Calculated properties

| Formula | Symmetry | System | Method | Result |
|---|---|---|---|---|
| orthorhombic NbVReMoB4 | Amm2 | +0.5% biaxial strain parallel to (100) | r2SCAN | longest distance from Re to its first shell of neighbours 2.447 Å; strain normal to the (100) plane -0.325 % |
| HfRe2S3Se2Te | Cm | -0.8% biaxial strain in the (001) plane | r²SCAN+rVV10 | longest distance from Re to its first shell of neighbours 2.676 Å; strain normal to the (001) plane 0.561 % |
| monoclinic W2ReSSe5 | Cm | -1.5% biaxial strain parallel to (001) | r²SCAN+D3(BJ) | longest distance from Re to its first shell of neighbours 2.528 Å; strain normal to the (001) plane 1.118 % |
| monoclinic Mo4ReS9Te | Cm | -0.8% biaxial strain parallel to (001) | rVV10 | longest distance from Re to its first shell of neighbours 2.429 Å; strain normal to the (001) plane 0.715 % |
| orthorhombic Mo2VReS8 | Imm2 | -1.2% biaxial strain parallel to (010) | r²SCAN+D3(BJ) | longest distance from Re to its first shell of neighbours 2.366 Å; strain normal to the (010) plane 0.474 % |
| TiMoReSe6 | Cm | -3.6% biaxial strain in the (010) plane | r²SCAN+rVV10 | longest distance from Re to its first shell of neighbours 2.507 Å; strain normal to the (010) plane 1.616 % |
| triclinic ReTe2Cl12 | P-1 | - | r²SCAN+rVV10 | longest distance from Re to its first shell of neighbours 2.361 Å |